Relaxed structures from a DFT study of interstitial H near the interface of SiO2 on relaxed Si0.25Ge0.75(001)

They can include metastable forms and reference structures, such as a clean host or a free molecule. Learned potentials proposed many of the starting structures, and made any amorphous part.

A periodic cell (Ge70H5O72Si66, charge +1), relaxed in HSE06:
213
Lattice="11.2212 0 0 0 11.2212 0 0.0683 0.5976 30.4881" pbc="T T T"
O 10.541 5.609 0.084
O 3.532 0.15 0.276
O 11.137 0.321 0.373
Ge 6.738 1.225 0.484
Ge 1.664 7.426 0.46
O 5.133 9.45 0.621
Si 4.793 4.865 0.692
Si 6.657 6.452 0.69
Si 0.935 1.504 0.829
Si 10.082 10.365 0.815
Si 9.602 4.564 0.895
Si 5.83 8.425 1.732
Ge 5.689 2.981 1.9
Ge 2.907 5.836 1.86
Ge 0.092 8.633 1.938
Ge 8.357 0.189 2.028
Si 2.69 0.434 1.969
Ge 11.041 3.105 2.081
Ge 8.276 5.827 2.319
Ge 4.23 1.647 3.343
Ge 1.474 4.425 3.324
Ge 4.307 7.258 3.288
Ge 7.051 9.834 3.322
Ge 1.561 9.977 3.335
Ge 9.867 7.291 3.431
Ge 9.731 1.617 3.49
Ge 7.029 4.216 3.577
Ge 5.61 0.097 4.698
Ge 0.047 0.162 4.743
Si 2.838 3.029 4.757
Ge 0.04 5.795 4.773
Ge 5.58 5.752 4.792
Si 2.941 8.619 4.755
Si 8.486 8.632 4.826
Si 8.458 2.957 4.969
Ge 1.456 1.609 6.132
Ge 1.482 7.231 6.125
Ge 7.074 7.181 6.14
Ge 7.017 1.509 6.184
Si 4.187 4.378 6.176
Si 9.873 4.392 6.195
Si 4.241 9.989 6.157
Si 9.865 9.996 6.167
Ge 2.858 0.168 7.546
Ge 5.602 2.974 7.549
Ge 5.646 8.605 7.536
Ge 0.04 2.996 7.564
Ge 2.83 5.783 7.565
Ge 8.472 5.776 7.572
Ge 0.038 8.61 7.554
Ge 8.479 11.363 7.578
Ge 4.219 1.589 9.008
Ge 9.857 1.588 8.991
Ge 7.063 4.346 8.98
Ge 1.45 4.368 9.004
Ge 4.236 7.209 8.973
Ge 9.844 7.207 8.999
Ge 1.464 9.984 8.997
Ge 7.067 9.963 8.993
Si 2.857 3.003 10.395
Si 8.481 2.981 10.375
Ge 11.226 5.75 10.398
Ge 5.623 5.764 10.371
Si 2.868 8.595 10.385
Si 8.446 8.596 10.387
Ge 0.037 11.386 10.411
Ge 5.652 11.385 10.399
Si 4.249 9.969 11.748
Si 9.819 9.968 11.73
Ge 1.477 1.618 11.795
Ge 7.097 1.608 11.781
Si 9.83 4.337 11.769
Si 4.225 4.376 11.758
Ge 1.465 7.165 11.751
Ge 7.041 7.191 11.764
Ge 5.668 3.062 13.149
Ge 8.433 5.729 13.135
Ge 11.191 8.55 13.078
Ge 2.92 11.391 13.146
Ge 0.03 3.018 13.209
Ge 2.839 5.723 13.195
Ge 5.595 8.58 13.182
Ge 8.497 11.372 13.171
Ge 1.404 9.96 14.41
Ge 9.846 7.094 14.542
Ge 4.353 1.614 14.567
Ge 9.852 1.606 14.623
Ge 4.149 7.194 14.632
Ge 7.098 9.928 14.567
Ge 1.459 4.352 14.717
Ge 7.011 4.464 14.674
Si 8.519 8.532 15.915
Si 2.668 8.6 15.914
Ge 0.097 11.352 15.934
Si 2.896 2.878 16.027
Si 8.442 3.023 15.976
Ge 5.77 11.377 15.982
Ge 11.25 5.824 16.122
Ge 5.579 5.922 16.131
Ge 3.783 10.379 17.013
Si 2.056 0.868 17.102
Si 10.323 9.515 17.088
Si 7.226 1.559 17.33
Si 0.84 7.838 17.255
Si 4.278 4.297 17.368
Si 7.08 7.385 17.416
Ge 9.928 4.201 17.472
H 10.95 3.154 17.942
O 8.42 0.904 18.277
O 7.779 6.27 18.357
Si 5.554 2.669 18.527
O 3.319 5.076 18.491
O 6.509 8.533 18.453
H 3.989 10.024 18.483
O 9.895 9.945 18.619
O 1.869 0.819 18.759
O 4.37 1.606 18.937
O 1.019 7.705 18.903
Si 8.902 5.491 19.212
Si 9.016 11.08 19.358
O 0.921 5.223 19.648
Si 2.943 1.589 19.695
O 2.301 3.046 19.843
Si 2.408 4.626 19.753
O 9.96 6.588 19.78
O 6.2 3.177 19.921
Si 6.671 9.149 19.944
Si 0.338 6.697 19.973
O 7.723 10.368 20.026
O 9.985 0.607 20.44
O 8.161 4.807 20.486
O 5.228 9.678 20.481
Si 6.721 4.257 20.979
O 7.163 8.002 20.994
O 5.61 5.428 21.067
O 3.211 0.991 21.154
O 3.015 5.119 21.153
O 3.985 7.508 21.279
O 0.672 7.136 21.487
Si 4.242 5.975 21.709
Si 4.442 8.99 21.727
Si 10.586 11.464 21.908
O 10.09 9.951 22.147
O 3.159 9.838 22.198
O 0.973 11.459 22.155
Si 2.579 11.35 22.348
O 6.883 3.488 22.377
Si 6.957 7.993 22.601
O 5.559 8.781 22.91
O 9.929 1.235 22.993
Si 0.525 6.915 23.074
O 6.936 6.485 23.169
O 4.225 5.823 23.32
O 11.074 5.495 23.439
O 8.164 8.697 23.358
Si 9.683 9.154 23.474
O 10.762 8.005 23.717
O 3.107 0.67 23.784
O 1.952 7.033 23.807
Si 6.605 3.046 23.895
O 5.219 2.24 24.047
O 7.739 1.987 24.336
Si 9.35 1.953 24.309
O 9.846 3.463 24.291
Si 3.22 6.321 24.485
Si 10.158 4.977 24.659
Si 7.214 5.92 24.661
Si 4.095 1.402 24.835
O 6.617 4.413 24.787
O 9.677 10.087 24.758
O 8.812 5.846 24.869
O 2.791 5.044 25.366
O 3.959 7.396 25.434
O 9.863 1.241 25.675
O 3.214 2.463 25.669
O 6.553 6.975 25.716
O 4.756 11.594 25.924
Si 10.246 10.924 25.964
O 10.971 5.017 26.052
O 0.638 10.754 26.082
Si 3.233 3.893 26.39
Si 5.219 7.595 26.421
O 5.257 9.167 26.845
O 4.666 4.213 27.059
Si 4.529 10.579 27.168
O 9.6 10.34 27.332
O 2.93 10.426 27.376
Si 1.441 11.009 27.459
O 2.224 3.828 27.635
Si 10.748 5.035 27.636
O 1.361 1.368 27.753
O 5.02 6.738 27.783
O 9.246 5.545 27.979
Si 5.238 5.188 28.202
O 11.006 3.549 28.288
O 6.795 4.776 28.347
O 0.586 6.091 28.272
Si 1.236 2.83 28.39
O 5.07 11.163 28.624
Si 10.312 9.775 28.662
O 0.652 10.247 28.652
O 10.353 8.177 28.819
Si 8.063 5.451 29.068
Si 0.168 7.099 29.471
O 4.509 4.99 29.635
H 7.463 2.329 29.694
O 7.535 6.866 29.716
O 1.734 2.648 29.938
O 9.509 10.398 29.913
H 3.169 1.411 30.184
Si 5.179 11.397 30.231
O 8.63 4.511 30.281
H 2.731 9.053 30.419

A periodic cell (Ge70H5O72Si66, net moment 1 μB), relaxed in HSE06:
213
Lattice="11.2212 0 0 0 11.2212 0 0.0683 0.5976 30.4881" pbc="T T T"
O 10.593 5.526 0.109
O 11.154 0.316 0.365
Ge 1.681 7.419 0.503
O 5.454 9.345 0.48
O 3.494 10.986 0.465
Si 0.987 1.483 0.811
Si 4.82 4.869 0.751
Si 6.711 6.412 0.764
Si 9.63 4.485 0.899
Si 10.098 10.393 0.862
Si 5.927 8.407 1.736
Si 2.751 0.345 1.835
Ge 5.708 2.923 1.893
Ge 2.929 5.841 1.909
Ge 0.119 8.647 1.984
Ge 11.077 3.04 2.115
Ge 8.459 0.218 2.187
Ge 8.344 5.762 2.344
Ge 4.205 1.593 3.301
Ge 1.484 4.41 3.342
Ge 4.338 7.289 3.301
Ge 9.891 7.278 3.447
Ge 7.076 9.838 3.355
Ge 1.597 10.02 3.352
Ge 9.822 1.612 3.615
Ge 7.059 4.166 3.575
Ge 5.606 0.095 4.7
Si 2.869 3.002 4.748
Ge 0.114 0.128 4.823
Ge 5.607 5.734 4.779
Ge 0.06 5.785 4.795
Si 2.95 8.628 4.77
Si 8.509 8.615 4.851
Si 8.478 2.946 5.018
Ge 1.503 7.225 6.138
Ge 7.023 1.49 6.199
Ge 1.506 1.605 6.172
Si 4.207 4.363 6.168
Si 9.889 4.393 6.226
Ge 7.093 7.157 6.152
Si 4.26 9.982 6.176
Si 9.883 9.982 6.197
Ge 5.661 8.588 7.545
Ge 2.893 0.16 7.582
Ge 0.061 2.985 7.58
Ge 5.614 2.965 7.558
Ge 2.85 5.768 7.567
Ge 8.488 5.769 7.6
Ge 0.056 8.593 7.578
Ge 8.485 11.346 7.596
Ge 4.242 1.587 9.036
Ge 9.867 1.578 9.001
Ge 7.072 4.334 8.995
Ge 1.465 4.363 9.016
Ge 4.246 7.196 8.981
Ge 9.856 7.201 9.024
Ge 7.075 9.948 9.009
Ge 1.479 9.976 9.014
Si 2.866 2.997 10.412
Si 8.491 2.969 10.389
Ge 11.237 5.739 10.413
Ge 5.63 5.753 10.383
Si 2.878 8.583 10.398
Si 8.454 8.589 10.407
Ge 0.044 11.376 10.424
Ge 5.666 11.374 10.417
Si 9.825 9.963 11.747
Ge 1.48 1.612 11.807
Ge 7.107 1.598 11.797
Si 9.835 4.329 11.783
Si 4.23 4.371 11.774
Ge 1.47 7.157 11.763
Ge 7.045 7.181 11.777
Si 4.255 9.961 11.76
Ge 8.436 5.721 13.149
Ge 11.194 8.542 13.091
Ge 0.031 3.009 13.221
Ge 5.672 3.052 13.159
Ge 2.838 5.715 13.208
Ge 5.598 8.571 13.194
Ge 2.922 11.381 13.155
Ge 8.503 11.364 13.189
Ge 1.402 9.956 14.422
Ge 4.353 1.605 14.576
Ge 9.851 1.602 14.639
Ge 9.845 7.091 14.556
Ge 4.142 7.191 14.638
Ge 7.099 9.92 14.579
Ge 1.454 4.346 14.729
Ge 7.008 4.456 14.683
Si 8.516 8.527 15.932
Si 2.664 8.595 15.925
Ge 0.093 11.346 15.946
Si 2.889 2.867 16.031
Si 8.434 3.015 15.989
Ge 5.767 11.366 15.993
Ge 11.245 5.818 16.138
Ge 5.568 5.914 16.131
Ge 3.778 10.374 17.024
Si 2.051 0.861 17.113
Si 10.314 9.519 17.108
Si 7.212 1.555 17.341
Si 0.831 7.839 17.263
Si 4.259 4.295 17.365
Si 7.059 7.381 17.414
Ge 9.911 4.201 17.486
H 10.928 3.155 17.971
O 8.399 0.913 18.307
O 7.743 6.263 18.363
O 6.481 8.534 18.445
Si 5.537 2.673 18.526
O 3.281 5.076 18.472
H 3.979 10.024 18.496
O 9.892 9.963 18.639
O 1.862 0.81 18.77
O 1.012 7.711 18.912
O 4.357 1.617 18.965
Si 8.876 5.498 19.216
Si 8.995 11.083 19.383
O 0.88 5.225 19.634
Si 2.921 1.596 19.708
Si 2.369 4.63 19.734
O 2.265 3.049 19.83
O 9.932 6.61 19.759
O 6.214 3.19 19.9
Si 6.641 9.145 19.938
Si 0.309 6.704 19.967
O 7.7 10.354 20.029
O 9.941 0.605 20.489
O 8.14 4.835 20.505
O 5.2 9.683 20.475
Si 6.693 4.277 20.97
O 5.564 5.433 21.025
O 7.123 7.989 20.981
O 2.972 5.132 21.13
O 3.177 1.014 21.175
O 3.947 7.518 21.266
O 0.627 7.137 21.483
Si 4.204 5.981 21.687
Si 4.41 8.996 21.721
Si 10.552 11.468 21.956
O 3.132 9.85 22.191
O 10.059 9.958 22.207
O 0.942 11.462 22.162
O 6.827 3.506 22.366
Si 2.547 11.359 22.364
Si 6.917 7.976 22.588
O 5.528 8.778 22.899
O 9.917 1.239 23.054
O 6.879 6.463 23.14
Si 0.467 6.885 23.066
O 4.188 5.813 23.292
O 8.13 8.661 23.344
O 10.984 5.468 23.385
Si 9.64 9.131 23.512
O 10.725 7.981 23.73
O 3.06 0.668 23.803
O 1.897 6.974 23.789
Si 6.544 3.05 23.879
O 5.177 2.216 24.017
O 7.7 2.018 24.313
Si 9.305 1.946 24.367
O 9.868 3.433 24.419
Si 3.181 6.291 24.467
Si 7.146 5.907 24.641
Si 10.118 4.984 24.661
Si 4.066 1.394 24.849
O 6.527 4.411 24.774
O 8.741 5.808 24.834
O 9.59 10.022 24.821
O 2.784 5.011 25.347
O 3.907 7.383 25.397
O 9.707 1.184 25.736
O 3.215 2.464 25.691
O 6.499 6.978 25.677
O 4.735 11.59 25.923
O 10.957 5.178 26.018
Si 10.14 10.882 26.028
O 0.532 10.783 26.105
Si 3.222 3.894 26.414
Si 5.164 7.598 26.387
O 5.196 9.168 26.769
O 4.641 4.242 27.096
Si 4.446 10.556 27.148
O 2.837 10.408 27.261
O 9.531 10.274 27.399
Si 1.376 11.027 27.465
O 2.183 3.843 27.621
Si 10.736 5.1 27.607
O 1.313 1.381 27.782
O 4.977 6.768 27.759
O 9.242 5.611 27.976
O 10.947 3.575 28.157
Si 5.225 5.236 28.223
O 6.795 4.861 28.321
O 0.59 6.117 28.279
Si 1.174 2.863 28.381
O 4.92 11.048 28.626
Si 10.283 9.755 28.733
O 0.616 10.241 28.66
O 10.342 8.161 28.925
Si 8.072 5.479 29.077
H 5.619 2.809 29.31
Si 0.184 7.077 29.523
O 4.519 5.099 29.67
O 7.558 6.874 29.769
O 1.572 2.817 29.939
H 7.764 1.874 29.997
O 9.498 10.398 29.983
Si 5.008 11.296 30.244
O 8.637 4.496 30.259
Ge 6.318 2.043 30.443
H 2.746 9.028 30.428

A periodic cell (Ge70H5O72Si66, net moment 1 μB), relaxed in HSE06:
213
Lattice="11.2212 0 0 0 11.2212 0 0.0683 0.5976 30.4881" pbc="T T T"
O 10.572 5.604 0.131
O 11.187 0.326 0.378
Ge 6.771 1.22 0.446
Ge 1.677 7.451 0.517
O 5.18 9.502 0.463
Si 4.791 4.856 0.718
Si 6.641 6.474 0.702
Si 10.123 10.387 0.828
Si 1.041 1.454 0.867
Si 9.626 4.549 0.926
Si 5.78 8.506 1.642
Ge 5.659 2.936 1.899
Ge 2.899 5.834 1.89
Ge 8.367 0.209 2.018
Ge 0.093 8.66 1.994
Si 2.636 0.326 2.145
Ge 11.07 3.057 2.095
Ge 8.261 5.822 2.326
Ge 1.445 4.433 3.349
Ge 4.265 7.334 3.265
Ge 7.01 9.87 3.288
Ge 4.165 1.655 3.374
Ge 9.829 7.31 3.441
Ge 9.701 1.636 3.514
Ge 1.43 10.025 3.503
Ge 6.97 4.228 3.572
Ge 5.576 0.123 4.699
Si 2.815 3.058 4.79
Ge 5.529 5.795 4.774
Ge 11.225 5.812 4.783
Si 2.882 8.637 4.793
Si 8.425 8.655 4.819
Ge 11.144 0.173 4.854
Si 8.408 2.981 4.972
Ge 1.416 1.625 6.147
Ge 7.031 7.194 6.138
Ge 6.977 1.526 6.195
Si 4.146 4.422 6.192
Si 9.835 4.405 6.2
Ge 1.44 7.238 6.153
Si 4.215 10.004 6.166
Si 9.759 10.005 6.23
Ge 5.564 3 7.55
Ge 5.609 8.617 7.546
Ge 2.824 0.182 7.552
Ge 8.4 0.161 7.626
Ge 11.226 3.012 7.575
Ge 2.789 5.803 7.595
Ge 8.435 5.791 7.572
Ge 11.207 8.622 7.57
Ge 4.183 1.608 9.011
Ge 9.82 1.602 9.002
Ge 1.41 4.379 9.021
Ge 7.031 4.359 8.983
Ge 4.199 7.227 8.988
Ge 9.802 7.215 9.013
Ge 1.428 9.996 9.001
Ge 7.007 9.973 9.027
Si 2.822 3.014 10.404
Si 8.448 2.995 10.384
Ge 5.59 5.775 10.375
Ge 11.188 5.761 10.411
Si 2.83 8.612 10.397
Si 8.408 8.607 10.399
Ge 5.599 11.402 10.418
Ge 11.225 11.397 10.416
Si 9.788 9.977 11.735
Ge 1.446 1.624 11.801
Ge 7.064 1.618 11.785
Si 9.798 4.345 11.78
Si 4.196 4.385 11.762
Ge 1.432 7.175 11.757
Ge 7.007 7.197 11.772
Si 4.208 9.981 11.765
Ge 8.402 5.737 13.142
Ge 11.16 8.56 13.084
Ge 11.224 3.024 13.212
Ge 5.639 3.072 13.153
Ge 2.813 5.733 13.196
Ge 5.564 8.588 13.187
Ge 2.884 11.399 13.159
Ge 8.466 11.379 13.172
Ge 1.373 9.964 14.419
Ge 9.818 7.101 14.545
Ge 4.33 1.617 14.57
Ge 9.828 1.606 14.62
Ge 4.125 7.198 14.636
Ge 7.074 9.93 14.569
Ge 1.439 4.356 14.713
Ge 6.984 4.47 14.677
Si 8.495 8.538 15.923
Si 2.646 8.604 15.916
Ge 0.068 11.356 15.941
Si 2.875 2.884 16.025
Si 8.419 3.023 15.968
Ge 5.749 11.378 15.985
Ge 11.231 5.828 16.113
Ge 5.56 5.93 16.136
Ge 3.759 10.383 17.017
Si 2.031 0.875 17.095
Si 10.304 9.515 17.094
Si 7.22 1.554 17.326
Si 0.821 7.836 17.251
Si 4.271 4.29 17.359
Si 7.064 7.388 17.427
Ge 9.917 4.196 17.451
H 10.938 3.15 17.922
O 8.421 0.908 18.274
O 7.771 6.266 18.354
Si 5.546 2.658 18.516
O 3.316 5.063 18.488
O 6.503 8.526 18.483
H 3.962 10.029 18.489
O 9.878 9.938 18.63
O 1.844 0.831 18.752
O 4.358 1.594 18.915
O 1.015 7.687 18.898
Si 8.899 5.477 19.192
Si 9.008 11.084 19.361
O 0.916 5.193 19.626
Si 2.938 1.574 19.686
Si 2.409 4.614 19.75
O 9.959 6.569 19.769
O 2.318 3.035 19.872
O 6.187 3.151 19.917
Si 0.337 6.669 19.957
Si 6.674 9.155 19.967
O 7.706 10.389 20.028
O 9.979 0.601 20.447
O 8.164 4.779 20.46
O 5.229 9.673 20.511
Si 6.73 4.23 20.965
O 7.196 8.029 21.026
O 3.214 0.94 21.125
O 3.013 5.133 21.139
O 5.622 5.402 21.055
O 4.019 7.495 21.312
O 0.684 7.088 21.47
Si 4.26 5.952 21.708
Si 4.458 8.98 21.763
Si 10.584 11.445 21.911
O 10.086 9.93 22.145
O 0.973 11.432 22.138
O 3.165 9.817 22.228
Si 2.578 11.331 22.34
O 6.925 3.459 22.356
Si 6.984 8.005 22.634
O 5.581 8.785 22.941
O 9.943 1.222 22.999
Si 0.533 6.848 23.054
O 6.957 6.481 23.158
O 4.245 5.754 23.311
O 11.073 5.434 23.42
O 8.183 8.706 23.416
Si 9.721 9.128 23.485
O 10.77 7.944 23.679
O 3.094 0.696 23.756
O 1.961 6.944 23.785
Si 6.625 3.015 23.871
O 5.221 2.24 23.99
Si 9.367 1.921 24.331
O 7.754 1.955 24.331
O 9.864 3.431 24.35
Si 3.22 6.221 24.473
Si 7.227 5.886 24.642
Si 10.174 4.955 24.673
Si 4.128 1.375 24.802
O 6.635 4.38 24.758
O 8.823 5.82 24.848
O 9.833 10.05 24.766
O 2.795 4.927 25.326
O 3.944 7.287 25.431
O 9.896 1.2 25.679
O 3.283 2.385 25.73
O 6.553 6.913 25.7
O 4.848 11.523 25.785
Si 10.362 10.908 25.983
O 10.985 5.069 26.06
O 0.757 10.799 26.117
Si 3.254 3.836 26.413
Si 5.215 7.532 26.392
O 5.262 9.107 26.709
O 4.679 4.208 27.073
Si 4.664 10.562 27.084
O 9.707 10.311 27.334
O 3.068 10.535 27.412
Si 1.548 11.037 27.52
O 2.232 3.807 27.642
Si 10.755 5.064 27.65
O 5.03 6.727 27.784
O 1.345 1.375 27.853
O 9.252 5.579 27.984
Si 5.249 5.183 28.223
O 10.998 3.567 28.267
O 0.604 6.095 28.308
Si 1.227 2.856 28.449
O 6.809 4.782 28.361
O 5.465 11.065 28.414
Si 10.402 9.767 28.683
O 0.758 10.19 28.655
O 10.388 8.171 28.861
Si 8.073 5.472 29.084
Si 0.201 7.097 29.522
O 4.512 4.993 29.648
O 7.523 6.878 29.728
H 7.58 2.446 29.761
H 3.573 1.734 29.861
O 9.588 10.419 29.908
O 1.697 2.783 29.998
Si 5.271 11.433 30.006
O 3.755 0.825 30.11
O 8.656 4.536 30.286
H 2.753 9.069 30.481

A periodic cell (Ge70H5O72Si66, charge -1), relaxed in HSE06:
213
Lattice="11.2212 0 0 0 11.2212 0 0.0683 0.5976 30.4881" pbc="T T T"
O 10.627 5.557 0.156
O 3.656 11.183 0.186
O 11.19 0.232 0.446
Ge 6.758 1.189 0.526
Ge 1.711 7.419 0.544
O 5.406 9.334 0.461
H 3.624 2.384 0.559
Si 0.892 1.53 0.744
Si 4.856 4.82 0.781
Si 6.694 6.406 0.771
Si 9.653 4.505 0.919
Si 10.136 10.296 0.918
Si 3.108 1.131 1.22
Si 5.872 8.396 1.729
Ge 2.941 5.796 1.91
Ge 5.774 2.957 2.006
Ge 8.382 0.164 2.07
Ge 0.217 8.667 2.088
Ge 11.028 3.015 2.165
Ge 8.347 5.787 2.35
Ge 1.737 10.225 3.247
Ge 4.202 1.588 3.313
Ge 4.281 7.294 3.316
Ge 7.057 9.806 3.343
Ge 1.465 4.39 3.352
Ge 9.909 7.288 3.442
Ge 9.722 1.56 3.589
Ge 7.083 4.226 3.631
Si 2.846 8.66 4.735
Ge 5.563 11.267 4.686
Si 2.837 2.972 4.752
Ge 0.036 5.77 4.802
Ge 5.572 5.753 4.793
Si 8.491 8.6 4.846
Ge 0.054 11.279 4.755
Si 8.452 2.931 5.033
Ge 1.422 1.567 6.127
Ge 1.482 7.218 6.135
Ge 6.97 1.476 6.187
Si 4.172 4.351 6.164
Si 9.877 4.367 6.234
Ge 7.065 7.161 6.155
Si 4.209 9.937 6.162
Si 9.843 9.984 6.198
Ge 2.845 0.148 7.543
Ge 5.634 8.588 7.547
Ge 0.049 2.968 7.584
Ge 5.578 2.954 7.554
Ge 2.819 5.756 7.565
Ge 8.463 5.757 7.588
Ge 0.021 8.584 7.565
Ge 8.439 11.338 7.59
Ge 4.195 1.571 9.015
Ge 9.835 1.569 8.991
Ge 7.048 4.323 8.985
Ge 1.445 4.35 9.02
Ge 4.221 7.184 8.975
Ge 9.829 7.193 9.016
Ge 7.042 9.947 9.014
Ge 1.452 9.964 8.999
Si 2.845 2.987 10.411
Si 8.469 2.965 10.384
Ge 5.608 5.745 10.375
Ge 11.214 5.733 10.407
Si 2.856 8.578 10.39
Si 8.43 8.584 10.402
Ge 5.628 11.373 10.41
Ge 11.24 11.367 10.411
Si 9.804 9.957 11.74
Ge 1.457 1.602 11.799
Ge 7.08 1.595 11.787
Si 9.817 4.325 11.779
Si 4.213 4.362 11.77
Ge 1.449 7.153 11.756
Ge 7.023 7.175 11.769
Si 4.231 9.956 11.758
Ge 8.42 5.722 13.143
Ge 11.178 8.542 13.085
Ge 11.239 3.006 13.215
Ge 5.658 3.051 13.158
Ge 2.826 5.714 13.2
Ge 5.583 8.569 13.188
Ge 2.902 11.38 13.152
Ge 8.482 11.363 13.18
Ge 1.387 9.955 14.417
Ge 9.83 7.093 14.549
Ge 4.339 1.603 14.573
Ge 9.837 1.6 14.63
Ge 4.133 7.188 14.635
Ge 7.084 9.918 14.575
Ge 1.446 4.344 14.721
Ge 6.997 4.458 14.679
Si 8.51 8.534 15.931
Si 2.657 8.598 15.916
Ge 0.085 11.353 15.943
Si 2.887 2.874 16.033
Si 8.426 3.018 15.982
Ge 5.758 11.367 15.993
Ge 11.238 5.823 16.123
Ge 5.568 5.922 16.134
Ge 3.765 10.378 17.024
Si 2.043 0.871 17.11
Si 10.31 9.527 17.108
Si 0.825 7.843 17.243
Si 7.216 1.554 17.337
Si 4.269 4.296 17.367
Si 7.062 7.391 17.419
Ge 9.908 4.207 17.473
H 10.923 3.164 17.967
O 8.413 0.925 18.305
O 7.752 6.282 18.377
Si 5.548 2.669 18.528
O 3.301 5.079 18.483
O 6.491 8.546 18.456
H 3.96 10.024 18.496
O 9.899 9.971 18.646
O 1.855 0.833 18.771
O 1.019 7.711 18.892
O 4.361 1.616 18.96
Si 8.888 5.502 19.211
Si 9.009 11.099 19.384
O 0.896 5.225 19.633
Si 2.929 1.601 19.706
Si 2.389 4.639 19.744
O 9.948 6.604 19.77
O 2.293 3.06 19.861
O 6.227 3.161 19.915
Si 6.652 9.167 19.942
Si 0.328 6.707 19.953
O 7.709 10.38 20.034
O 9.955 0.625 20.491
O 8.153 4.825 20.495
O 5.208 9.703 20.475
Si 6.718 4.253 20.974
O 5.579 5.396 21.042
O 7.139 8.024 20.998
O 2.983 5.163 21.136
O 3.188 1.002 21.167
O 4.013 7.52 21.296
O 0.679 7.164 21.455
Si 4.234 5.976 21.706
Si 4.434 9.016 21.731
Si 10.563 11.503 21.965
O 3.132 9.842 22.186
O 10.043 10.004 22.225
O 0.955 11.468 22.175
O 6.893 3.49 22.373
Si 2.562 11.356 22.363
Si 6.928 8.017 22.605
O 5.556 8.851 22.912
O 9.954 1.307 23.049
Si 0.493 6.887 23.031
O 6.829 6.503 23.137
O 10.961 5.483 23.293
O 4.201 5.795 23.308
O 8.16 8.657 23.373
Si 9.669 9.142 23.521
O 10.764 7.996 23.69
O 3.103 0.662 23.792
O 1.905 6.927 23.793
Si 6.592 3.049 23.891
O 5.25 2.171 24.001
Si 9.399 1.987 24.408
O 7.792 2.094 24.38
O 10.003 3.459 24.516
Si 3.19 6.257 24.486
Si 10.135 5.045 24.614
Si 7.114 5.913 24.621
O 8.708 5.781 24.74
Si 4.129 1.363 24.839
O 6.485 4.423 24.757
O 9.66 10.007 24.846
O 2.814 4.963 25.352
O 3.905 7.352 25.425
O 9.834 1.167 25.728
O 3.281 2.423 25.696
O 6.499 6.971 25.687
O 10.952 5.465 25.933
O 4.816 11.544 25.879
Si 10.249 10.862 26.041
O 0.643 10.716 26.121
Si 3.248 3.849 26.432
Si 5.163 7.569 26.42
O 5.2 9.135 26.809
O 4.659 4.189 27.127
Si 4.568 10.587 27.178
O 9.625 10.289 27.416
O 2.96 10.534 27.39
Si 10.703 5.204 27.505
Si 1.444 11.037 27.503
O 2.18 3.801 27.609
O 1.24 1.39 27.748
O 10.854 3.607 27.789
O 4.992 6.712 27.776
O 9.217 5.695 27.927
Si 1.021 2.899 28.25
O 6.827 4.807 28.334
Si 5.257 5.181 28.25
O 0.595 6.065 28.308
O 5.225 11.128 28.565
O 0.696 10.232 28.688
Si 10.363 9.74 28.751
O 10.42 8.143 28.892
Si 8.089 5.494 29.069
Si 0.237 7.062 29.549
O 4.577 5.011 29.697
H 7.547 2.362 29.796
O 1.107 2.965 29.835
O 7.534 6.868 29.764
O 9.558 10.346 30
O 8.718 4.525 30.221
Si 5.219 11.35 30.202
H 2.8 9.006 30.471
